First-principles data

HSEsol run on CdMo11Ir4 (Immm), close pair (remark: doubtful: it includes the strain energy of another functional's geometry) finished: pair binding energy (negative = bound) = -0.198 eV
vdW-DF3-opt2 run on Ti6Zn5CoN2 (Imma, orthorhombic), far configuration (remark: doubtful: it includes the strain energy of another functional's geometry) finished: pair binding energy (negative = bound) = -0.026 eV
SevenNet-l3i5 (machine-learned potential) run on YZr5Ti6Ir6 (P-1, triclinic), far configuration (remark: doubtful: the cell, or its vacuum, may be too small for this result) finished: pair binding energy (negative = bound) = 0.066 eV
r2SCAN+D3(BJ) run on Cd2Al7GeAs8S2 (Pm, monoclinic), closely spaced dopants (remark: doubtful: a label or description may not fit the structure that was computed) finished: pair binding energy (negative = bound) = -0.142 eV